Simulation summary

[DFT-PBEsol] α-Ti in P63/mmc, +1% uniaxial strain along [11-20], other dimensions held (remark: without LO-TO splitting): highest phonon wavenumber at q = 0 (without LO–TO splitting) = 190 cm^-1
[hybrid DFT (HSE06)] CuIn2AsSe2 in I-4m2: calculated E_gap = 0.52 eV